At the DFT-PBEsol level, Hf4Al2CN (P-3m1) shows a DOS within ~0.2 eV of EF of 0.350 states/eV per atom.